DFT results

crystal & space group & method & result \\
\hline
Mn5Si4O14 & P-1 & r²SCAN+U & shear modulus μ 41 GPa; Young's modulus 102 GPa \\
YWB$_{4}$ & Pbam & TASK & calculated difference between the minimum direct gap and the fundamental gap with the TASK functional 0.12 eV \\